Calculated properties

SevenNet-0 (machine-learned potential) run on Zn₃Cd₂MgO₆ (C2, monoclinic) finished: shear modulus (Hill average) = 31.84 GPa, Young's modulus (Hill average) = 87.41 GPa, highest zone-centre vibration of the computed cell = 493.3 cm⁻¹, energy of mixing from MgZnO2 and CdZnO2 in the P-4m2 structure = 5.007 meV/atom
MACE-MPA-0 (machine-learned potential) run on CoIrRu (Imm2, orthorhombic) finished: shear modulus (Hill average) = 175.6 GPa, Young's modulus (Hill average) = 439.3 GPa, Poisson's ratio (Hill average) = 0.251, longitudinal speed of sound in a polycrystal = 5.977 km/s, transverse speed of sound in a polycrystal = 3.449 km/s, elastic Debye temperature = 482.3 K
PET-MAD-S 1.6 (machine-learned potential) run on Zn₆Cd₃Mg₃Se₁₁S (P31m, trigonal) finished: shear modulus (Hill average) = 20.93 GPa, Young's modulus (Hill average) = 55.53 GPa, highest zone-centre vibration of the computed cell = 337.9 cm⁻¹, energy of mixing from MgCdZn2S4 and MgCdZn2Se4 in the P3m1 structure = 4.775 meV/atom, Poisson's ratio (Hill average) = 0.327, longitudinal speed of sound in a polycrystal = 4.139 km/s
PET-OMat-S (machine-learned potential) run on ZnTi₂Si (Pmmm, orthorhombic) finished: shear modulus (Hill average) = 44.79 GPa, Young's modulus (Hill average) = 119.9 GPa, Poisson's ratio (Hill average) = 0.339, longitudinal speed of sound in a polycrystal = 5.917 km/s, transverse speed of sound in a polycrystal = 2.922 km/s, elastic Debye temperature = 396.2 K
PET-OMAD-S (machine-learned potential) run on Li4Ag2PbBi (R3m) finished: shear modulus (Hill average) = 15.05 GPa, Young's modulus (Hill average) = 40.49 GPa, elastic constant C11 = 81.06 GPa, elastic constant C12 = 30.45 GPa, elastic constant C13 = 19.17 GPa, elastic constant C33 = 92.09 GPa
PET-OMat-S (machine-learned potential) run on NiPtLaSi₂ (I4mm, tetragonal) finished: shear modulus (Hill average) = 42.08 GPa, Young's modulus (Hill average) = 113.0 GPa, elastic constant C11 = 192.2 GPa, elastic constant C12 = 68.42 GPa, elastic constant C13 = 97.66 GPa, elastic constant C33 = 170.2 GPa
PBEsol+D3(BJ)-ATM run on In3GaSbP3 (R3m) finished: shear modulus (Hill average) = 30.83 GPa, Young's modulus (Hill average) = 80.16 GPa, highest zone-centre vibration of the computed cell = 319.6 cm⁻¹, energy of mixing from In4SbP3 and Ga4SbP3 in the P-43m structure = 12.46 meV/atom, Poisson's ratio (Hill average) = 0.300, Vickers hardness (empirical estimate) = 4.655 GPa
rigid-ion Morse (force field) run on ordered Mg₀.₅Zn₀.₅Si₀.₅Ge₀.₅O₃ (R3, rhombohedral) finished: shear modulus (Hill average) = 89.88 GPa, Young's modulus (Hill average) = 234.4 GPa, elastic constant C11 = 390.5 GPa, elastic constant C12 = 163.5 GPa, elastic constant C13 = 91.23 GPa, elastic constant C33 = 339.1 GPa
MACE-MPA-0 (machine-learned potential) run on Pb5SeTe4 (R-3m) finished: shear modulus (Hill average) = 20.83 GPa, Young's modulus (Hill average) = 53.11 GPa, elastic constant C11 = 65.55 GPa, elastic constant C12 = 22.14 GPa, elastic constant C13 = 30.38 GPa, elastic constant C33 = 57.50 GPa
LDA run on GeSb₂Se₄ (R3m, rhombohedral) finished: shear modulus (Hill average) = 31.95 GPa, Young's modulus (Hill average) = 78.70 GPa, elastic constant C11 = 105.3 GPa, elastic constant C12 = 28.84 GPa, elastic constant C13 = 30.98 GPa, elastic constant C33 = 61.25 GPa
PET-MAD-S 1.6 (machine-learned potential) run on Mo2GeSi3 (Amm2) finished: shear modulus (Hill average) = 173.0 GPa, Young's modulus (Hill average) = 395.0 GPa, Poisson's ratio (Hill average) = 0.141, longitudinal speed of sound in a polycrystal = 7.670 km/s, transverse speed of sound in a polycrystal = 4.956 km/s, elastic Debye temperature = 676.7 K
PBE run on ZrAs₂S₆ (P4₂/m, tetragonal) finished: shear modulus (Hill average) = 6.73 GPa, Young's modulus (Hill average) = 17.32 GPa, elastic constant C11 = 22.53 GPa, elastic constant C12 = 0.59 GPa, elastic constant C13 = 7.19 GPa, elastic constant C33 = 67.48 GPa
PET-OMat-S+D3(BJ) (machine-learned potential) run on HfSn2S5Se (Cm) finished: shear modulus (Hill average) = 21.56 GPa, Young's modulus (Hill average) = 54.10 GPa, Poisson's ratio (Hill average) = 0.255
SevenNet-l3i5+D3(BJ) (machine-learned potential) run on ordered MgGa₁.₅Al₀.₅O₄ (R3̄m, rhombohedral) finished: shear modulus (Hill average) = 76.46 GPa, Young's modulus (Hill average) = 199.9 GPa, elastic constant C11 = 298.9 GPa, elastic constant C12 = 125.9 GPa, elastic constant C13 = 98.50 GPa, elastic constant C33 = 314.6 GPa
PET-OMAD-S (machine-learned potential) run on In₂Sc₆CN (Fm3̄m, cubic) finished: shear modulus (Hill average) = 82.84 GPa, Young's modulus (Hill average) = 196.2 GPa, highest zone-centre vibration of the computed cell = 524.2 cm⁻¹, energy of mixing from Sc3InN and Sc3InC in the Pm-3m structure = -12.13 meV/atom
MACE-MPA-0 (machine-learned potential) run on ordered Ta₁.₅Nb₀.₅VAs₀.₅P₂.₅ (Cm, monoclinic) finished: shear modulus (Hill average) = 119.1 GPa, Young's modulus (Hill average) = 297.2 GPa, highest zone-centre vibration of the computed cell = 362.6 cm⁻¹, energy of mixing from Ta3Nb3AsP5 and Ta3V3AsP5 in the Cm structure = 7.982 meV/atom
SevenNet-l3i5 (machine-learned potential) run on MgSnAs2 (R3m) finished: shear modulus (Hill average) = 13.38 GPa, Young's modulus (Hill average) = 36.36 GPa, elastic constant C11 = 66.38 GPa, elastic constant C12 = 38.41 GPa, elastic constant C13 = 28.04 GPa, elastic constant C33 = 64.29 GPa
SevenNet-l3i5 (machine-learned potential) run on ordered MgIn₀.₅Ga₁.₅O₄ (R3̄m, rhombohedral) finished: shear modulus (Hill average) = 65.86 GPa, Young's modulus (Hill average) = 172.5 GPa, highest zone-centre vibration of the computed cell = 624.1 cm⁻¹, energy of mixing from MgGa2O4 and MgIn2O4 in the Fd-3m structure = 23.52 meV/atom, Poisson's ratio (Hill average) = 0.309, longitudinal speed of sound in a polycrystal = 6.771 km/s
PBE run on Ga₃AlCaO₇ (P1, triclinic) finished: shear modulus (Hill average) = 38.18 GPa, Young's modulus (Hill average) = 102.0 GPa, highest zone-centre vibration of the computed cell = 829.6 cm⁻¹, energy of mixing from CaGa4O7 and CaAl4O7 in the C2/c structure = 2.926 meV/atom, Poisson's ratio (Hill average) = 0.336, longitudinal speed of sound in a polycrystal = 6.283 km/s
MACE-MPA-0 (machine-learned potential) run on ordered W₀.₂₅Mo₀.₇₅N (P6̄m2, hexagonal) finished: shear modulus (Hill average) = 210.5 GPa, Young's modulus (Hill average) = 542.7 GPa, elastic constant C11 = 693.8 GPa, elastic constant C12 = 308.3 GPa, elastic constant C13 = 249.2 GPa, elastic constant C33 = 870.8 GPa
PET-OMat-S (machine-learned potential) run on Sr2PtAgAs2 (P-6m2) finished: shear modulus (Hill average) = 26.56 GPa, Young's modulus (Hill average) = 69.27 GPa, elastic constant C11 = 123.1 GPa, elastic constant C12 = 70.48 GPa, elastic constant C13 = 28.21 GPa, elastic constant C33 = 70.41 GPa
r2SCAN run on Cu₂AgNaBa₂O₄ (P1̄, triclinic) finished: shear modulus (Hill average) = 14.62 GPa, Young's modulus (Hill average) = 39.66 GPa, Poisson's ratio (Hill average) = 0.356, longitudinal speed of sound in a polycrystal = 3.453 km/s, transverse speed of sound in a polycrystal = 1.631 km/s, elastic Debye temperature = 208.4 K
PBEsol run on Ga₆As₅N (P31m, trigonal) finished: shear modulus (Hill average) = 46.13 GPa, Young's modulus (Hill average) = 116.0 GPa, highest zone-centre vibration of the computed cell = 533.5 cm⁻¹, energy of mixing from GaN and GaAs in the P63mc structure = 78.05 meV/atom, Poisson's ratio (Hill average) = 0.258, Vickers hardness (empirical estimate) = 6.966 GPa
PBE+D4 run on ordered Al₀.₅In₀.₅Sb (P4̄m2, tetragonal) finished: shear modulus (Hill average) = 24.30 GPa, Young's modulus (Hill average) = 62.49 GPa, energy of mixing from InSb and AlSb in the F-43m structure = 8.201 meV/atom, Poisson's ratio (Hill average) = 0.286, longitudinal speed of sound in a polycrystal = 4.015 km/s, transverse speed of sound in a polycrystal = 2.199 km/s